Computed values

Calculations on p-type conduction in ordered BeTe0.5S0.5 [I-42d] with HSE06+SOC yield a thermoelectric power at 600 K and a carrier density of 1e+18 cm⁻³ of 605 μV K⁻¹, a thermoelectric power at 600 K and a carrier density of 1e+19 cm⁻³ of 410 μV K⁻¹, a thermoelectric power at 600 K and a carrier density of 1e+20 cm⁻³ of 234 μV K⁻¹ and a thermoelectric power at 600 K and a carrier density of 1e+21 cm⁻³ of 108 μV K⁻¹.